## Sr2NiPoO6 (space group C2/m), sulfur at the oxygen position (5-fold site), 1 in 18
r²SCAN+rVV10 results
computed energy gap between occupied and unoccupied states: 0.052 eV

## HfSn3S3Se5 (space group P3m1), antimony at the tin position (site 1 of 3), 1 in 9
HSE06+D3(BJ) results
computed energy gap between occupied and unoccupied states: 0.000 eV

## ordered Ge0.7Si0.3 (space group I-4m2)
GFN1-xTB (tight binding) results
computed energy gap between occupied and unoccupied states: 0.049 eV

## Mg2Sn2PAs3 (space group C2), Bi substituting for Sn, 1 in 8
GGA-PBEsol results
computed energy gap between occupied and unoccupied states: 0.000 eV

## Li6NCl3 (space group P-3m1), neutral vacancy on the lithium sublattice (next to 3 Li and 3 N), 40-atom cell
DSH results
computed energy gap between occupied and unoccupied states: 0.000 eV
total spin moment per cell: 1 μB
highest spin moment of any atom: 0.482 μB

## ordered Cd0.375Hg0.625Se (space group Pm), zinc at the cadmium position (site 1 of 3), 1 in 6
AM05 results
computed energy gap between occupied and unoccupied states: 0.000 eV

## Ba2GeSe4 (space group P21/m), phosphorus at the selenium position (site 2 of 3), 1 in 16
DFT-LDA results
computed energy gap between occupied and unoccupied states: 0.291 eV

## layered lithium niobite, cobalt at the niobium position, 5.56% Co
HISS results
computed energy gap between occupied and unoccupied states: 0.599 eV
total spin moment per cell: 4 μB
highest spin moment of any atom: 2.440 μB

## juangodoyite Na2CuC2O6 (space group P21/c), silver at the sodium position, 1 in 8
HSE12s results
computed energy gap between occupied and unoccupied states: 4.806 eV
total spin moment per cell: 4 μB
highest spin moment of any atom: 0.813 μB

## AgP2VS6, zinc at the phosphorus position in a sheet, 1 in 4
r²SCAN+D3(BJ)-ATM results
remark: not the ground state
computed energy gap between occupied and unoccupied states: 0.315 eV

## KAgF6 (space group R-3m), mercury at the silver position, 1 in 4
DFT-LDA results
computed energy gap between occupied and unoccupied states: 0.000 eV

## InGa2PAs2 (space group P3m1), neutral vacancy on the arsenic sublattice (next to 4 In), 36-atom cell
SCAN+rVV10 results
computed energy gap between occupied and unoccupied states: 0.000 eV

## ZrVO4 (space group P2/c), neutral antisite zirconium on the vanadium sublattice, 24-atom cell
HISS results
computed energy gap between occupied and unoccupied states: 3.852 eV
total spin moment per cell: 3 μB
highest spin moment of any atom: 0.844 μB

## Ba3CaFe2O9 (space group P-3m1), neutral vacancy on the iron sublattice, 30-atom cell
r²SCAN+rVV10 results
computed energy gap between occupied and unoccupied states: 0.000 eV

## PbCo2F6 (space group P-31m)
HSE results
computed energy gap between occupied and unoccupied states: 4.718 eV
highest spin moment of any atom: 2.771 μB

## GaAl6Sb7 (space group R3m), neutral vacancy on the antimony sublattice (site 6 of 7), 42-atom cell
HSE results
computed energy gap between occupied and unoccupied states: 0.000 eV